Computed values

We ran DFT-PBEsol on LaRu3B2 (P6/mmm) and found that its formation energy from the elements is -0.41 eV/atom.
We ran DFT-r2SCAN on AcRuSn2 (P2_1/m) and found that its crystal density is 8.84 g cm⁻³, its energy above the lowest-energy combination of other phases is 16 meV atom⁻¹, its atomisation energy per atom is 4.61 eV/atom and its electronic density of states at the Fermi level N(E_F) is 0.48 per eV per atom.
When vanadyl molybdate (Cm) is calculated with r2SCAN+U, the crystal density is 4.10 g cm⁻³.
We ran r2SCAN+rVV10 on Ba2OsO4 (I4/mmm) and found that its crystal density is 8.26 g cm⁻³, its atomisation energy per atom is 5.78 eV/atom and its electronic density of states at the Fermi level N(E_F) is 0.288 per eV per atom.